Task: estimate the GGA-PBEsol result for an ordered substitutional alloy with Si occupying 1/16 of the Cu sites in copper [Fm-3m, No. 225] (charge-neutral Cu₁₅Si supercell (Im-3m)).
Answer: average cell edge a reduced to the host unit cell 3.568 Å

Q: What does RPBE give for an ordered substitutional alloy with Hf occupying 1/16 of the W sites in tungsten [Im-3m, No. 229] (neutral W₁₅Hf supercell, space group Pm-3m)?
A: The average cell edge a reduced to the host unit cell is 3.211 Å.